Simulation summary

amorphous WO3, reaction W-O + H2 → W-H + H-O of one molecule with one W-O bond, at one 1.69 Å bond picked as typical, with the attacked W bonded to 5 O, and the leaving O to 1 W | PBE0-D3(BJ) on r²SCAN+rVV10 geometries (remark: a learned potential made the glass; its cells are open ones, with large voids; reducing the cations instead may be far more favourable; the attacked bond doesn't fully break) | computed zone-center band gap of the transition-state supercell: 3.50 eV | computed zone-centre energy gap of the cell at the product geometry: 3.66 eV
amorphous phase of Hf<sub>2</sub>Si<sub>2</sub>O<sub>5</sub>N<sub>2</sub>, reaction Hf-O + HBr → Hf-Br + H-O of one molecule with one Hf-O bond, attack at Hf bearing 5 O and 2 N, one 2.27 Å bond chosen as representative, leaving O attached to 3 Hf with its other bonds 101° and 106° from it | r²SCAN+rVV10 (remark: a learned potential made the glass; the molecule falls apart with no barrier; the attacked bond doesn't fully break) | computed zone-centre energy gap of the cell at the product geometry: 2.99 eV
amorphous SiOCN with 11 at.% H (Si<sub>40</sub>O<sub>40</sub>N<sub>18</sub>C<sub>10</sub>H<sub>14</sub> model), reaction Si-C + H2S → Si-SH + H-C of one molecule with one Si-C bond, attack on one representative Si center with 2 O, 1 N and 1 C neighbors, breaking its 1.86 Å bond to C with 2 H and 2 Si neighbors at 109°, 110° and 112° to that bond | PBE0-D3(BJ) on r²SCAN+rVV10 geometries (remark: the glass is a bond-switching model) | computed supercell bandgap at the Γ point prior to insertion of the molecule: 6.46 eV | computed supercell band gap at Γ with the unreacted molecule nearby: 6.25 eV | computed zone-center band gap of the transition-state supercell: 5.03 eV | computed zone-centre energy gap of the cell at the product geometry: 6.18 eV
borophosphosilicate glass with three B and two P to 14 Si (modelled as Si28B6P4O75), reaction B-O + CH3OH → B-OCH3 + H-O of one molecule with one B-O bond, at one 1.35 Å bond picked for a low product, with the attacked B bonded to 3 O, and the leaving O to 1 B and 1 Si at an angle of 155° to the bond | PBE0-D3(BJ) on r²SCAN+rVV10 geometries (remark: the glass is a bond-switching model) | computed supercell bandgap at the Γ point prior to insertion of the molecule: 7.81 eV | computed supercell band gap at Γ with the unreacted molecule nearby: 7.84 eV | computed zone-centre energy gap of the cell at the product geometry: 7.75 eV